First-principles data

r²SCAN+U run on NiMgP2O7 (space group Cc) finished: piezoelectric coefficient e33 along the direction of its maximum = 1.28 C/m2, hydrostatic piezoelectric coefficient dh = 2.1 pC/N
DFT (r2SCAN) run on V2TaLa3O12 (space group C2/c) finished: bulk modulus = 121 GPa
r²SCAN+rVV10 run on Pt3PdSi4S4 (space group R3) finished: heat of formation = -0.73 eV per atom
DFT (r2SCAN) run on CuLuO2(010) slab (space group Pnma) finished: surface energy = 0.92 J m⁻²
r²SCAN+rVV10 run on Al2Co3Ge (space group P-3m1) finished: cell volume per atom = 11.3 Å3/atom
Boltzmann equation in PET-MAD, on a structure that the potential relaxed and DFT didn't run on AgCuO2 (space group P21/c), temperature: 300 (remark: without scattering by electrons) finished: mean lattice thermal conductivity κL at room temperature (BTE, machine learning potential) = 10.34 W m⁻¹ K⁻¹, MLIP-BTE lattice thermal conductivity κL in the best-conducting direction at room temperature = 13.27 W m⁻¹ K⁻¹, Boltzmann-transport lattice thermal conductivity κl along the poorest-conducting direction at room temperature from a machine-learned force field = 8.20 W m⁻¹ K⁻¹, κL anisotropy (max/min) at room temperature from the phonon BTE with an ML potential = 1.62, mean lattice contribution to the thermal conductivity at room temperature with all elements monoisotopic (Boltzmann equation, machine-learnt potential) = 10.51 W m⁻¹ K⁻¹, κ_lat (a axis, 300 K, MLIP-BTE) = 11.29 W m⁻¹ K⁻¹
HSE06 with spin-orbit coupling where it matters run on BiLiSe2 (space group P4_12_12), carriers: electrons finished: CBM effective mass = 0.16 mₑ
r²SCANh run on TiGeWO6 (space group P1) (remark: without LO-TO splitting) finished: highest Γ-point phonon frequency = 961 cm⁻¹